1. ordered Mg<sub>0.75</sub>Zn<sub>0.25</sub>Se (#65): DFT-PBEsol bulk elastic modulus 68 GPa